Computed values

Random substitution of aluminum by phosphorus in CuAl₂ (space group #140) (6.2 defects per 100 lattice sites, i.e. 9% of the Al sublattice) was studied in DFT (PBEsol), where its shortest P–P distance equals 2.42 Å, its smallest separation between any phosphorus atom and its nearest copper neighbour equals 2.37 Å, its smallest separation between any phosphorus atom and its nearest aluminum neighbour equals 2.45 Å, its shortest Cu–Cu distance equals 2.38 Å, its smallest separation between any copper atom and its nearest aluminum neighbour equals 2.46 Å and its shortest Al–Al distance equals 2.62 Å.